Computed values

reaction RhCp(CO)2(g) + 5/2 N2O(g) → Rh(s) + 3/4 CpH(g) + CO2(g) + 9/4 CO(g) + 5/2 N2(g) + 1/4 H2O(g) | RPBE//rev-vdW-DF2 (remark: this method missed its lab check, putting depositions too far uphill) | electronic reaction energy: -4.47 eV | reaction free energy with each gas at 1 bar (200 °C): -6.96 eV | reaction free energy with each gas at 1 bar (300 °C): -7.43 eV | reaction free energy with each gas at 1 bar (400 °C): -7.90 eV
reaction 16/3 CuAl2(s) + [CuCl]4(g) → 4/3 AlCl3(s) + 28/3 CuAl(s) | rev-vdW-DF2 (remark: this method missed its lab check, putting depositions too far uphill) | electronic reaction energy: -7.70 eV | reaction free energy with each gas at 1 bar (200 °C): -6.22 eV | reaction free energy with each gas at 1 bar (300 °C): -5.92 eV | reaction free energy with each gas at 1 bar (400 °C): -5.62 eV
the reaction Mo(CH2CHCH2)4(g) + 8 O3(g) → Mo(s) + 12 CO2(g) + 10 H2(g) | optB88-vdW//rev-vdW-DF2 (remark: this method missed its lab check, putting depositions too far uphill) | electronic reaction energy: -58.92 eV | reaction free energy with each gas at 1 bar (200 °C): -68.31 eV | reaction free energy with each gas at 1 bar (300 °C): -69.97 eV | reaction free energy with each gas at 1 bar (400 °C): -71.63 eV
the reaction TaCp(CO)4(g) + 2 SiH4(g) → TaSi2(s) + 5/2 C2H2(g) + 4 CO(g) + 4 H2(g) | rev-vdW-DF2 (remark: this method missed its lab check, putting depositions too far uphill) | electronic reaction energy: 7.50 eV | reaction free energy with each gas at 1 bar (200 °C): 1.98 eV | reaction free energy with each gas at 1 bar (300 °C): 0.95 eV | reaction free energy with each gas at 1 bar (400 °C): -0.09 eV
reaction 11/2 [Al(N(CH3)2)3]2(g) + RuF5(g) → RuAl6(s) + 5 Al(N(CH3)2)2F(g) + 23/2 HN(CH3)2(g) + 23/2 CH3NCH2(g) | optB88-vdW//rev-vdW-DF2 (remark: this method missed its lab check, putting depositions too far uphill) | electronic reaction energy: 18.75 eV | reaction free energy with each gas at 1 bar (200 °C): -0.75 eV | reaction free energy with each gas at 1 bar (300 °C): -4.51 eV | reaction free energy with each gas at 1 bar (400 °C): -8.23 eV
reaction 2 Ni(Me-amd)2(g) + SiH3CH3(g) → Ni2Si(s) + 2 HMe-amd(g) + 2 CH3NCCH2(g) + 2 CH2NH(g) + 3/2 H2(g) + CH3(g), HMe-amd: N,N'-dimethylacetamidine, Me-amd: N,N'-dimethylacetamidinate | RPBE//rev-vdW-DF2 (remark: this method missed its lab check, putting depositions too far uphill) | electronic reaction energy: 2.61 eV | reaction free energy with each gas at 1 bar (200 °C): -1.85 eV | reaction free energy with each gas at 1 bar (300 °C): -2.69 eV | reaction free energy with each gas at 1 bar (400 °C): -3.52 eV
reaction Ru(EtCp)2(g) + 14 (CH3)2NNH2(g) → Ru(s) + 14 CH3NCH2(g) + 14 HCN(g) + 23 H2(g) | optB88-vdW//rev-vdW-DF2 (remark: this method missed its lab check, putting depositions too far uphill) | electronic reaction energy: 24.64 eV | reaction free energy with each gas at 1 bar (200 °C): -7.27 eV | reaction free energy with each gas at 1 bar (300 °C): -12.51 eV | reaction free energy with each gas at 1 bar (400 °C): -17.82 eV
reaction Rh(C2H4)2Cp(g) + 2 AlH(CH3)2(g) → RhAl(s) + AlCp(g) + 1/3 CH2CHCCH(g) + 2 C2H4(g) + H2(g) + 8/3 CH4(g) | r2SCAN+rVV10//rev-vdW-DF2 (remark: this method missed its lab check, putting depositions too far uphill) | electronic reaction energy: -2.22 eV | reaction free energy with each gas at 1 bar (200 °C): -4.37 eV | reaction free energy with each gas at 1 bar (300 °C): -4.80 eV | reaction free energy with each gas at 1 bar (400 °C): -5.21 eV
the reaction 2 Ru(EtCp)2(g) + 3 SiH4(g) → Ru2Si3(s) + 8/3 cyclo[C(CHCH3)CHCHCHCH](g) + 8/3 C2H4(g) + 4 CH4(g) | r2SCAN+rVV10//rev-vdW-DF2 (remark: this method missed its lab check, putting depositions too far uphill) | electronic reaction energy: -3.49 eV | reaction free energy with each gas at 1 bar (200 °C): -6.59 eV | reaction free energy with each gas at 1 bar (300 °C): -7.32 eV | reaction free energy with each gas at 1 bar (400 °C): -8.03 eV
deposition reaction Ni(PF3)4 + 2 SiCl4 + 4 H2 → NiSi2 + 4 PF3 + 8 HCl (solid NiSi2, all other species gaseous) | optB88-vdW//rev-vdW-DF2 (remark: this method missed its lab check, putting depositions too far uphill) | electronic reaction energy: 7.29 eV | reaction free energy with each gas at 1 bar (200 °C): 3.20 eV | reaction free energy with each gas at 1 bar (300 °C): 2.40 eV | reaction free energy with each gas at 1 bar (400 °C): 1.61 eV
reaction Co(CH2CHCH2)(CO)3(g) + 2/3 Si3H8(g) → CoSi2(s) + CH3CHCH2(g) + 3 CO(g) + 13/6 H2(g) | r2SCAN+rVV10//rev-vdW-DF2 (remark: this method missed its lab check, putting depositions too far uphill) | electronic reaction energy: 0.21 eV | reaction free energy with each gas at 1 bar (200 °C): -2.65 eV | reaction free energy with each gas at 1 bar (300 °C): -3.20 eV | reaction free energy with each gas at 1 bar (400 °C): -3.74 eV
reaction IrH(PF3)4(g) + 1/2 Si2Cl6(g) + H2(g) → IrSi(s) + 4 PF3(g) + 3 HCl(g) | r2SCAN+rVV10//rev-vdW-DF2 (remark: this method missed its lab check, putting depositions too far uphill) | electronic reaction energy: 3.88 eV | reaction free energy with each gas at 1 bar (200 °C): 0.25 eV | reaction free energy with each gas at 1 bar (300 °C): -0.44 eV | reaction free energy with each gas at 1 bar (400 °C): -1.12 eV
reaction RuCl2(CO)3(g) + 3 [Al(CH3)2Cl]2(g) → RuAl2(s) + 4 Al(CH3)Cl2(g) + 3 CO(g) + 8 CH3(g) | RPBE//rev-vdW-DF2 (remark: this method missed its lab check, putting depositions too far uphill) | electronic reaction energy: 14.59 eV | reaction free energy with each gas at 1 bar (200 °C): 5.84 eV | reaction free energy with each gas at 1 bar (300 °C): 4.24 eV | reaction free energy with each gas at 1 bar (400 °C): 2.67 eV
reaction Co(EtCp)2(g) + 2 Al(CH3)2Cl(g) + 11/2 H2(g) → CoAl(s) + Al(CH3)Cl2(g) + 7 C2H4(g) + 2 CH3(g) + CH4(g) | r2SCAN+rVV10//rev-vdW-DF2 (remark: this method missed its lab check, putting depositions too far uphill) | electronic reaction energy: 3.63 eV | reaction free energy with each gas at 1 bar (200 °C): 1.66 eV | reaction free energy with each gas at 1 bar (300 °C): 1.17 eV | reaction free energy with each gas at 1 bar (400 °C): 0.70 eV
reaction 3/2 Zn(C2H5)2(g) + 1/2 [IrCl3]2(g) → Ir(s) + 3/2 ZnCl2(g) + 3/2 C2H4(g) + 3/2 C2H6(g) | optB88-vdW//rev-vdW-DF2 (remark: this method missed its lab check, putting depositions too far uphill) | electronic reaction energy: -4.02 eV | reaction free energy with each gas at 1 bar (200 °C): -5.59 eV | reaction free energy with each gas at 1 bar (300 °C): -5.90 eV | reaction free energy with each gas at 1 bar (400 °C): -6.20 eV
the reaction WBr5(g) + 3/2 Si3H8(g) → WSi2(s) + 5/2 SiBr2(g) + 6 H2(g) | RPBE//rev-vdW-DF2 (remark: this method missed its lab check, putting depositions too far uphill) | electronic reaction energy: -0.80 eV | reaction free energy with each gas at 1 bar (200 °C): -4.38 eV | reaction free energy with each gas at 1 bar (300 °C): -5.05 eV | reaction free energy with each gas at 1 bar (400 °C): -5.72 eV